First-principles data

Within r2SCAN+rVV10, C₈H₉N₃O [P1̄] is found to have an effective mass of holes at an angle of 5° to [101̄] of 5.7 mₑ and an effective mass of holes at an angle of 19° to [111] of 38 mₑ.
Within r2SCAN+rVV10, Tl₃Ho₂ScS₆ [C2/m] is found to have a hole effective mass perpendicular to the ab plane of 0.19 mₑ, an effective mass of holes in the a direction of 0.65 mₑ and a hole effective mass along the b axis of 0.66 mₑ.
CsTlMgBr₆ [P312] was studied in r2SCAN+rVV10, where its valence-band hole effective mass within the ab plane equals 2.2 mₑ.
Within r2SCAN+rVV10, Rb₂Li₂NpTe₄ [C2/m] is found to have a hole effective mass along the b axis of 0.73 mₑ, an effective mass of holes in the a direction of 1.8 mₑ and a hole effective mass perpendicular to the ab plane of 15 mₑ.
PbO [I4/m] was studied in r2SCAN+rVV10, where its valence-band hole effective mass within the ab plane equals 0.47 mₑ and its m_h* along c equals 8.4 mₑ.
Within r2SCAN+rVV10, Ga₂Se₅ [C2/m] is found to have a hole effective mass along the b axis of 0.50 mₑ, a m_h at 3° to the (001) plane normal of 0.61 mₑ and a hole band mass in a direction inclined at 3° to [100] of 2.9 mₑ.
C₁₄H₁₄O₂Se₂ [P1̄] was studied in r2SCAN+rVV10, where its effective mass of holes at an angle of 14° to [101̄] equals 1.7 mₑ, its hole mass m_h at 9° off the b-axis equals 6.8 mₑ and its effective mass of holes at an angle of 17° to [101] equals 19 mₑ.
RbAm(CO₃)₂ [C2/c] was studied in DFT (r2SCAN), where its hole effective mass along the b axis equals 3.9 mₑ, its hole band mass in a direction inclined at 5° to [100] equals 5.5 mₑ and its m_h at 5° to the (001) plane normal equals 46 mₑ.